pyrite-type palladium disulfide, Te_S, substituted fraction x = 1/16 | PET-OMat-S (machine-learned potential) | substitution energy 0.3 eV